We ran HSE06 on LaAlB2O6 in R-3 and found that its calculated band gap is 7.1 eV.
When InGaY2N4 in R3m is calculated with DD-r2SCANH, the calculated band gap is 2.0 eV.
When PdSiS3 in C2/m is calculated with LDA, the calculated smallest direct gap is 1.301 eV.
When NiCu2Pt in P4/mmm is calculated with PBEsol, the elastic Debye temperature is 335.9 K.
When monoclinic Cu2SiS3 (+3.6% uniaxial strain along [001]) is calculated with PBEsol, the lowest optical phonon at the zone centre (negative if imaginary) is 72.70 cm⁻¹.
When Be2CdZnSe2S2 in C2 is calculated with r2SCAN, the mean distance from the Be site to its 4 nearest neighbours is 2.222 Å.
When NaScOsH6 in F-43m (on the lattice of NaLaOsH6) is calculated with PBEsol (remark: without LO-TO splitting), the top optical phonon is 1907 cm-1.
We ran PBEsol on CaMnRhP2 in I-4m2 and found that its elastic constant C33 is 141.0 GPa, its elastic constant C44 is 85.63 GPa, its Poisson's ratio (Hill average) is 0.201, its longitudinal speed of sound in a polycrystal is 6.395 km/s, its transverse speed of sound in a polycrystal is 3.911 km/s and its elastic Debye temperature is 522.2 K.
We ran r2SCAN on Ir4Bi4TeSe3 in R3 and found that its energy of formation is -0.3 eV/atom.
When Pb3HgTe4 in R3m is calculated with vdW-DF3-opt2, the mean electron mass is 0.09 m_e.
When MgGeP2O8 in C2/m is calculated with B1WC, the calculated smallest direct gap is 5.484 eV.
We ran LDA on PdRhIn2 in Fm-3m and found that its density of states within about 0.2 eV of the Fermi level is 0.522 states/eV per atom and its mean Fermi velocity is 6.641 10⁵ m/s.
When FrBr2 in C2/m is calculated with PET-MAD-S 1.6 (machine-learned potential), the bulk modulus is 15 GPa.
We ran r2SCAN on Zn2HgAsI3 in Pm (+0.8% biaxial strain in the (010) plane) and found that its volume is 35 Å³/atom.
We ran r2SCAN+rVV10+SOC on Rb2ZrClBr5 in I4mm (remark: doubtful) and found that its mean electron mass is 1.43 m_e.
When hafnium indium carbide MAX phase is calculated with r2SCAN, the lowest optical phonon at the zone centre (negative if imaginary) is 47.63 cm⁻¹.
When LaGe5 in Immm is calculated with LDA, the density of states within about 0.2 eV of the Fermi level is 0.402 states/eV per atom.
We ran r2SCAN on BaAg2SiS4 in I-42m and found that its energy of formation is -1.1 eV/atom.
When strontium digallide (SrGa2) in I41/amd is calculated with r2SCAN+D3(BJ), the density of states within about 0.2 eV of the Fermi level is 0.547 states/eV per atom.
When Zn3CdSb4P4 in P1 is calculated with PBEsol, the energy of formation is 0.0 eV/atom.
When AuInTe2 in P1 (-0.8% biaxial strain in the (001) plane) is calculated with MS0, the mean in-plane stress, positive in tension is -0.246 GPa.
When In3GaSe2S2 in R3m (+3% uniaxial strain along [11-20]) is calculated with HSE06+D3(BJ) (remark: without LO-TO splitting), the top optical phonon is 295 cm-1.
We ran r2SCAN on AgAuIn2 in P4/mmm (at 10 GPa) (remark: without LO-TO splitting) and found that its top optical phonon is 210 cm-1.
When Ca2Pd2In in Immm (on the lattice of Ca2Pd2Ag) is calculated with HSE06, the calculated band gap is 0.0 eV.
We ran r2SCAN+D3(BJ)-ATM on YScO4 in Cm (remark: doubtful: it includes the strain energy of another functional's geometry) and found that its energy of formation is -3.2 eV/atom.
When Zn2Sc6O in Fm-3m is calculated with PBEsol+U, the lowest optical phonon at the zone centre (negative if imaginary) is -66.15 cm⁻¹.
When HgCd3STe3 in P3m1 is calculated with MACE-MPA-0 (machine-learned potential), the elastic constant C44 is 10.32 GPa, the Poisson's ratio (Hill average) is 0.344, the longitudinal speed of sound in a polycrystal is 2.996 km/s, the transverse speed of sound in a polycrystal is 1.459 km/s and the elastic Debye temperature is 150.4 K.
When EuPd2Pt2Ag in Imm2 is calculated with HSE06, the net moment is 1.1 μB/atom.
We ran PBEsol on NiCu in R-3m (remark: without LO-TO splitting) and found that its top optical phonon is 293 cm-1.
When zinc sulfide (ZnS) in P42/mnm is calculated with vdW-DF3-opt2, the energy of formation is -0.8 eV/atom. As measured, ZnS (F-43m) has a formation enthalpy of -205.98 kJ/mol (298 K, more stable of two crystalline forms).
When HfTa2V3C3 in P3m1 is calculated with r2SCAN, the density is 10.60 g/cm³, the mean distance to the nearest neighbour is 2.103 Å, the lattice constant a is 3.032 Å, the lattice constant c is 14.35 Å and the mean distance from the Hf site to its 3 nearest neighbours is 2.255 Å.
When MgCuF4 in P21/c is calculated with SevenNet-l3i5 (machine-learned potential), the volume is 12 Å³/atom.